Calculated properties

According to PBEsol ΔSCF on r2SCAN geometries, a pair made of Zn at the Ga position and Si at the In position in CuAu-type In0.5Ga0.5As (In and Ga in alternate (001) planes (the real alloy is mostly random), charge 0, atom: As with 1 Si at 2.39 Å, 1 Ga at 2.52 Å, 1 Zn at 2.54 Å and 1 In at 2.65 Å, 2.4 Å from the defect) (remark: such values missed their lab check; one k-point can split like atoms by about 0.3 eV) has an E_B(As 3d) − E_B(As 3d, perfect crystal) of 0.16 eV. At the PBEsol on HSE06 geometries level, Al on Si's site next to Cl on C's site in 4H-SiC [P63mc] (4H polytype, charge -1, spin 1/2, on the hexagonal site of C and the quasi-cubic site of Si, about C1 symmetry, nucleus: Si with 4 C at 1.88 to 1.90 Å and 1 Si at 2.63 Å, 2.63 Å from the atom with the most spin) shows a N↑ − N↓ in the atom's Voronoi cell of 0.052 electrons. According to harmonic transition-state theory on RPBE//rev-vdW-DF2, the dissociation of adsorbed N2O into adsorbed N2 and O on Cl-precovered Rh(111) (6.0 Cl atoms per nm²) (1.01 nm² cell) has a lg(k_fwd/s⁻¹) at 200 °C of 2.9, a lg(k_fwd/s⁻¹) at 300 °C of 4.5, a lg(k_fwd/s⁻¹) at 400 °C of 5.6, a log10 of the reverse rate coefficient in s⁻¹ per surface site at 300 °C, for unit coverages of the reacting species of -10.3 and a log10 of the reactive uptake coefficient at 300 °C, excluding site blocking by the layer of -11.6. At the rev-vdW-DF2 level, splitting of Rh(PF3)* into Rh* and PF3* on Al/Rh-terminated RhAl(110) precovered by 4.0 Al(CH3) per square nanometre (1.01 nm² cell) (remark: this method puts whole depositions too far uphill) shows a reaction energy for separately adsorbed reactants and products of -0.26 eV. At the r2SCAN+rVV10 with HSE06 band edges level, Pt at the Ga position in ordered Ga0.5Al0.5Sb [No. 115] (an ordered alloy) (remark: spin-orbit coupling matters here, and is left out; less sure for a partly filled d or f shell; a charge may not be stable) shows a charge-state transition level (-2/-1) referenced to the VBM of 0.99 eV and a charge-state transition level (-2/-1) under the CBM of 0.10 eV. According to rev-vdW-DF2, the band of the antisymmetric Mo-Cl stretch of Cl bonded to Mo (one mode per cell) at the reacting site before the step O-MoCl4* + H2S → O-MoCl3(SH)* + HCl (earlier: MoCl5 binds at O-H and loses Cl as HCl) on α-cristobalite SiO2(101) with 4.9 single silanols per nm² (1.6 nm² cell) has an average bond length for the stretching mode of 2.253 angstrom. According to r²SCAN, Be diffusing interstitially in zinc-blende indium phosphide (path: the lowest for long-range travel, charge +2) (remark: a rival form or path lies close; this method missed its lab check) has an activation volume for migration (positive when the barrier increases with pressure) of -1.7 Å3, a dE_m/dε for in-plane biaxial strain, (001) plane (ε > 0 in tension, min. over orientations) of 5 meV/%, a strain derivative of the migration barrier for biaxial strain in the (001) plane (tensile positive), maximum over orientations of 11 meV/%, a minimum strain derivative of the migration barrier over orientations, uniaxial stress along [110] (tensile strain positive) of -24 meV/% and a max. dE_m/dε over orientations (uniaxial stress ∥ [110], tensile ε > 0) of 35 meV/%. At the rev-vdW-DF2 level, the band of the rock of CH3 bonded to C (mixed with the bend of CH bonded to two C and Ir; 3 modes per cell) at the reacting site after the step Pt(MeCp)Me3 → Pt(MeCp)Me2* + Me* on bare Ir(111) surface (1.0 nm² cell) (remark: such values missed their lab check in r2SCAN+rVV10; other bonds also changed, which the equation doesn't show; the product may have lower forms) shows an intensity-weighted band centre (harmonic) of 977 cm^-1. According to r²SCAN, a pair made of Ti at the Zr position and Sc at the Zr position in monoclinic zirconia (charge -1) (remark: such values missed their lab check) has an initial-state shift in O 1s core-electron binding energy (ΔCEBE) from its perfect-crystal value, for a single atom 0.6 Å from the defect center of 0.10 eV, an initial-state shift in O 1s core-electron binding energy (ΔCEBE) from its perfect-crystal value, for a single atom 2.3 Å from the defect center of 0.01 eV, an initial-state shift in O 1s core-electron binding energy (ΔCEBE) from its perfect-crystal value, for a single atom 2.4 Å from the defect center of -0.36 eV, an initial-state shift in O 1s core-electron binding energy (ΔCEBE) from its perfect-crystal value, for a single atom 2.5 Å from the defect center of 0.04 eV, an initial-state shift in O 1s core-electron binding energy (ΔCEBE) from its perfect-crystal value, for a single atom 2.8 Å from the defect center of -0.42 eV and an O 1s core-electron binding energy shift ΔCEBE referenced to defect-free bulk (initial-state model, mean of 2 atoms at a distance of 2.9 Å from the defect centre) of -0.30 eV. At the r2SCAN+rVV10 level, the band of the scissor of BH2 bonded to two Ge (one mode per cell) at the reacting site after the step BH3(g) → BH2* + H* (at the two atoms of one dimer (bare Ge and bare Ge)) on clean Si(001)-(2×1) surface (2.4 nm² cell) (remark: not checked against measurements; the product may have lower forms) shows an I_IR per cell (E ⊥ surface) of 9.8 km/mol. According to r2SCAN on r2SCAN+rVV10 geometries, the reaction B-O + HCl → B-Cl + H-O of one molecule with one B-O bond in B-doped silica glass with B/Si = 4/15 (simulated as Si30B8O72) (mean over 3 typical bonds) (remark: barely checked against measurements; the glass is a bond-switching model; probably about 0.2 eV too low, to judge by coupled cluster on molecules; at some sites the attacked bond doesn't fully break) has an energy of the activated complex relative to the free gas and the bare glass of 1.14 eV and an activation energy relative to the molecule's lowest-energy state next to the bond of 1.08 eV. At the ωB97M-V/SMD//B3LYP-D4 level, the breaking of the V-O bond in a cluster model of V2O5, VO(OH)2-OVO(OH)2, on reaction with HF in the aqueous phase (3 further explicit waters, etchant at 1 mol/L, a path on which the metal first binds the new group) (remark: this method missed its lab check; includes the metal's uptake of water; the metal may hold too few waters; forms with a further bridge, which can be much lower, were left out) shows a ΔG(separated reactants → reactant complex) at 25 °C of 29.8 kJ/mol, a free energy of intermediate 1 (bond not yet cleaved, new ligand other than water bound to the metal) at 25 °C with respect to the separated reactants of 2.8 kJ/mol, a G(TS2) − G(separated reactants) for H transfer at 25 °C of 42.5 kJ/mol, a Gibbs free energy of the second intermediate (bond intact, new non-water ligand on the metal) relative to the separated reactants at 25 °C of 21.3 kJ/mol and a G_rel of the 3rd TS (V-O bond-breaking step, T = 25 °C, zero at isolated reactants) of 43.8 kJ/mol. At the r2SCAN+rVV10 level, the etch step *Ga + *NH2 + HBr(g) → *Ga-Br + NH3(g) (HBr turning NH2 into NH3) on GaN(0001), with NH2 on three in four of the top Ga atoms and NH3 on the rest (1.05 nm² cell) (remark: the polar slab has an unscreened field; the saddle covers only a later part of the step; the saddle may be that of another motion) shows a ZPE correction to E_a, referenced to the start of the path of 0.04 eV and a zero-point correction to the apparent activation barrier, measured from the separated reactants of 0.24 eV. According to r2SCAN+rVV10, Pt at the Mg position in ordered Mg0.5Zn0.5Se [No. 115] (an ordered alloy) (remark: this charge state isn't settled) has a d_NN(Pt–Se) at q = +2 of 2.45 angstrom, a magnitude of the Pt displacement from its lattice site for defect charge +2 of 0.02 angstrom, a d_NN(Pt–Se) at q = +1 of 2.50 angstrom and a magnitude of the Pt displacement from its lattice site for defect charge +1 of 0.01 angstrom. At the TASK level, oxygen vacancy near the SiO2/Si(110) interface (2.4 Å into the amorphous SiO2 from interface 1, at a site bonded to 2 Si) (remark: one site in one model; one charge is only metastable; not converged with the cell's size; the same calculation in HSE06 missed its lab check) shows a (+2/+1) charge transition level above the Si VBM of -0.29 eV and a (+2/0) charge transition level above the Si VBM of -1.66 eV. At the DD-r2SCAN level, Co at the Y position in bixbyite yttrium oxide (on the Y site with 6 O neighbours at a mean 2.28 Å, net spin 4 μB at charge 0 and 3 μB at charge -1) (remark: such values missed their lab check) shows a Franck–Condon relaxation energy in charge state 0 after a vertical transition from charge state -1 of 1.23 eV, a Huang–Rhys factor for lattice relaxation after the charge-state change -1 → 0, evaluated in charge state 0 of 23, an accepting-mode phonon energy ħΩ for charge state 0, along the 0/-1 configuration coordinate of 50 meV, a Franck–Condon relaxation energy in charge state -1 after a vertical transition from charge state 0 of 1.30 eV, a Huang–Rhys factor for lattice relaxation after the charge-state change 0 → -1, evaluated in charge state -1 of 27 and an accepting-mode phonon energy ħΩ for charge state -1, along the 0/-1 configuration coordinate of 44 meV. According to r2SCAN+rVV10, one He atom in a-In2O3 (at one cell's bottleneck, in a ring of 4 In and 4 O atoms, centred 1.68 Å from the nearest atom of the undisturbed glass, closest contact He to O 2.03 Å, at the transition state) (remark: a learned potential made the glass; a lower path may be missing) has a largest harmonic wavenumber of the guest species with the host immobilized of 810 cm^-1 and a rigid-host harmonic frequency ω of guest mode 2 (in descending order of frequency) of 690 cm^-1. At the RPBE//r2SCAN+rVV10 level, the reaction Al(tfac)3* → Al(tfac)3(g) (tfac = trifluoroacetylacetonate) at the added Al atom (originally bonded to 5 F) on α-AlF3(01-12) decorated with a single added AlF3 unit (1.92 nm² cell) (remark: not checked against measurements; a state may be metastable) shows a desorption energy (E_des) of the etch product of -0.25 eV. According to PBE0-D3(BJ) on r2SCAN+rVV10 geometries, the reaction Si-H + H2S → Si-SH + H2 of one molecule with one Si-H bond in hydrogenated amorphous silicon carbide (a-SiC:H, 42 at.% H, Si40C44H60 cell) (at one 1.49 Å bond picked for a low product, with the attacked Si bonded to 1 H and 3 C, and the leaving H to 1 Si) (remark: the glass is a bond-switching model) has a calculated band gap E_g at Γ of the pristine host (no molecule present) of 4.57 eV, a calculated Γ-point band gap of the supercell in the pre-reaction complex of 4.53 eV, a calculated E_g (Γ point, TS) of 4.34 eV and a calculated supercell band gap at Γ in the product state of 4.56 eV. According to r2SCAN+rVV10 on rescaled r2SCAN geometries, He trapped at a vacancy of N in TiAlN2 [I41/amd] (He next to 2 Ti and 1 Al and 3 N, including the vacancy's formation, He taken from He gas, removed N referred to the pure element) (remark: not checked against measurements) has a heat of solution without zero-point correction of 8.07 eV and a solution energy including r2SCAN zero-point energy of 8.19 eV. According to HSE06-D3(BJ)//r2SCAN+rVV10, the reaction N-H* + TiCp(NMe2)3 → N-Ti(C5H5)(NMe2)2* + HNMe2 (first ligand exchange) on β-Si3N4(0001) slab with 6.0 NH2 and 6.0 NH surface sites per nm² (1.50 nm² cell) (remark: not checked against measurements) has a pre-reaction adsorption energy (negative = energetically favorable) of -0.87 eV, an E(separated products) − E(separated reactants) of -0.13 eV, an overall reaction energy at the most favourable site found (isolated reactants → isolated products) of -0.51 eV and an energy of the adsorbed products relative to the separated reactants, prior to desorption of 0.62 eV. At the r²SCAN level, Bi at the Al position in niobium trialuminide (NbAl3) [No. 139] (the lowest of the inequivalent sites) (remark: not checked against measurements) shows a solution energy of Bi relative to bulk Bi and bulk Al of 2.51 eV. According to PBE0-D3(BJ)//ωB97X-D3(BJ), the gas-phase protolysis ScCp2Cl + HI → ScCpClI + CpH (remark: the same calculation in ωB97M-V missed its lab check on activation energies; the saddle lies below the separated products) has an enthalpic barrier at 298 K from infinitely separated reactants along the singlet reaction path of -7.4 kJ/mol. At the binary-encounter-Bethe (BEB) theory on G0W0 levels//ωB97X-D3(BJ) level, gaseous CF3COF (name: trifluoroacetyl fluoride) (remark: this method missed its lab check) shows a maximum total electron-impact ionization cross section of 8.70 Å².